Computed values

formula & space group & case & method & result \\
\hline
ScSe$_2$ & C2/m, No. 12 & chlorine-for-selenium substitution, site 4i at 0.19 0 0.72, in the growth that favours it most & r2SCAN with HSE06 band edges & formation energy with Fermi level in mid gap 0.84 eV \\
Sc$_2$SeS$_2$ & Immm, No. 71 & S_Se + Se_S antisite pair, charge: 0 & r2SCAN & energy to exchange two nearby atoms 0.17 eV \\